At the rev-vdW-DF2 level, WSSe bilayer, AbA AbA stacked, layers S-W-Se (lower) and Se-W-S (upper) counted from the bottom (compressive normal stress of 4 GPa across the layers, letters run bottom to top, capital letters denote anions) (remark: not checked against measurements; sensitive to the choice of valence shells) shows an energy (enthalpy) difference with respect to the AbA BcB configuration of 189.18 meV per unit cell and a vertical distance between the nearest atomic planes of adjacent layers of 3.435 Å.
At the RPBE//rev-vdW-DF2 level, the reaction MoH2Cp2* → MoHCp2* + H* on Si-terminated Mo5Si3(110) (remark: this method puts whole depositions too far uphill) shows a ΔrE for separately adsorbed species of -0.79 eV.
At the r2SCAN on r2SCAN+rVV10 geometries level, a free-standing (-111) film of 6 cation layers cut from monoclinic (P21/c) ZrO2 (with 2 H2O taken up on each face, doped with 2 La for Zr and 1 O vacancy per 44 Å² cell, dopants in the middle layers) (remark: not checked against measurements) shows a solution energy (hexagonal La2O3 consumed, monoclinic ZrO2 formed) of 0.910 eV per La.
At the HISS level, interstitial H near the interface of pseudomorphic Si on Si0.75Ge0.25(001) (4.1 Å from interface 1 into the Si, q = +1: bonded to 2 Si, q = -1: bonded to 1 Si) (remark: one site in one model; shallow levels aren't counted) shows a stable charge state at the VBM of Si0.75Ge0.25 of 1 e and a q (EF at Si0.75Ge0.25 CBM) of -1 e.
At the r2SCAN+rVV10//rev-vdW-DF2 level, the reaction HCOOH* → HCO* + OH* on Ru(10-15) precovered with 1.2 dmpd per nm² (1.69 nm² cell, dmpd: 2,4-dimethylpentadienyl) (remark: the same calculation in rev-vdW-DF2 missed its lab check on clean surfaces' barriers; any barrier to entering the layer is left out) shows an apparent activation energy relative to the gas-phase reactant of -0.97 eV.
At the DFT-r2SCAN level, an O atom (bonded to 4 Zn; 3.78 Å from the defect) at interstitial H (charge -1; as a hydroxyl; nearest metals Zn at 2.5 Å, In at 2.5 Å, Zn at 2.6 Å, In at 2.7 Å and Zn at 2.7 Å) in amorphous In-Zn-O with In:Zn = 1:3 (remark: not checked against measurements; a learned potential made the glass; it may ionize in a larger cell; metals trap two of the electrons, and in HSE06 such forms are almost never as stable as charge +1; without the cell's charged background, about 0.2 eV higher per unit of positive charge; with the core hole its sign may differ) shows an initial-state O 1s core-level binding energy shift relative to the O average in the defect-free film of -0.13 eV and an initial-state ΔBE(O 1s) vs. the same atom without the defect of 0.12 eV.
According to PBE0-D3(BJ)/SMD//B3LYP-D4, the reaction HOCl + Ge(OH)(GeH3)3 → HCl + Ge(OH)(GeH3)2(OGeH3) in aqueous solution (1 molar in pure water, molecules treated as undissociated, explicit solvent omitted) (remark: checked against only a few measurements) has a ΔG of reaction (25 °C) of -262.7 kJ/mol.
According to LAK on r2SCAN geometries, an O atom (bonded to 1 Ga and 3 Zn at 1.88 to 2.16 Å) in amorphous Ga-Zn oxide (Ga:Zn = 1:5) (defect-free, quenched sample 5) (remark: such values missed their lab check; a learned potential made the glass) has a ¹⁷O quadrupole coupling C_Q (eQV_zz/h) of 3.75 MHz.
At the PBE0-D3(BJ)//ωB97X-D3(BJ) level, an intermediate of the gas-phase reaction RuCp2 + Si(OH)(OSiH3)3 → RuCp(OH) + Si(OSiH3)3(cyclo[CHCHCHCHCH]) (singlet, with both the old and the new bonds; second reactant: a molecular model of a lone silanol; surface modeled: silica) (remark: not checked against measurements) shows a relative enthalpy ΔH at 298 K (isolated reactants taken as zero) of 190.1 kJ/mol.
At the HSE06 on r2SCAN+rVV10 geometries level, polar orthorhombic (Pca21) HfO2 with Ce on 12.5% of the cation sites ((001) film at +2% biaxial strain, one quasi-random Hf28Ce4O64 cell, uniform polarization reversal with oxygen crossing the cation planes, through Pbcm) (remark: not checked against measurements) shows a ΔEsw (switching barrier) of 204.8 meV per formula unit.
At the HSE06 on r2SCAN geometries level, an O atom (bonded to 1 Ga and 3 Zn; 2.85 Å from the defect) at interstitial H (charge -1; as a hydroxyl; nearest metals Ga at 2.4 Å, Ga at 2.5 Å, Ga at 2.6 Å, Ga at 3.0 Å and In at 3.1 Å) in amorphous In-Ga-Zn oxide (In:Ga:Zn = 1:4:1) (remark: such values missed their lab check; a learned potential made the glass; metals trap two of the electrons, and in HSE06 such forms are almost never as stable as charge +1) shows a ¹⁷O quadrupole coupling C_Q (eQV_zz/h) of -3.75 MHz.
According to ωB97X-D3(BJ), the gas-phase reaction MoH2Cp2 + SiF(OH)(OSiH3)2 → MoH(OSiF(OSiH3)2)Cp2 + H2 (second reactant: a molecular model of a silanol beside a fluoride; surface modeled: silica) has a change in entropy from reactants to products at 298 K and 1 bar of -91.7 J/(mol K) and a zero-point energy correction to the reaction enthalpy of -13.6 kJ/mol.
At the r2SCAN+rVV10 level, a Cl atom (bonded to Si; one of 2 alike) of intact adsorbed SiCl4 on bare (001) surface of monoclinic HfO2 (adsorbate coverage of 0.95 per nm²) (remark: the surface is metastable, as it has a lower form; at best metastable, as a reacted form is lower) shows a r(Cl-Si) of 2.15 Å and a vertical distance above the highest heavy atom of the adsorbate-free surface of 2.8 Å.
According to PBEsol ΔSCF on HSE06 geometries, an O atom (bonded to 2 Si at 1.61 to 1.65 Å with an angle of 143°; 4.2 Å from the defect's centre; 0.6 Å into the amorphous SiO2 from the Si0.75Ge0.25/SiO2 interface at the channel's upper face) at a Si vacancy with added H (charge -1; 2.6 Å into the Si0.75Ge0.25 from the Si0.75Ge0.25/SiO2 interface at the channel's upper face) in a stack of HfO2/SiO2 on s-Si0.75Ge0.25(001) (pseudomorphic to Si) (remark: atoms' shifts narrowly missed their lab check; one small model of the interface; the alloy is an ordered stand-in) has an O 1s core-level shift relative to the mean binding energy inside the defect-free amorphous SiO2 on the channel's upper face of -0.82 eV, an initial-state contribution to the O 1s core-level shift, referenced to the mean line in the defect-free amorphous SiO2 on the channel's upper face of -0.26 eV and a screening part of the O 1s core-level binding-energy shift vs. the average line in defect-free a-SiO2 on the channel's upper face of -0.56 eV.
According to ωB97X-D3(BJ), the association complex formed by GaF3 and SiH2I2 in the gas phase before they exchange ligands to yield GaF2I and SiH2FI (calculated as a singlet) has a S − S(separated reactants) at 298 K and 1 bar of -150.8 J/(mol K) and a sum of Hirshfeld charges on the atoms of the first reactant of -0.31 e.
At the DD-r2SCAN level, F_i in calcium fluoride (CaF2) (space group Fm-3m, No. 225) (net magnetization 1 μB (q = 0), 0 μB (q = -1)) (remark: such values missed their lab check) shows a photoluminescence linewidth at 0 K for recombination of a conduction-band electron with the defect in charge state 0 of 0.83 eV and a luminescence band width at 0 K for capture of a hole by the defect with charge -1 of 0.71 eV.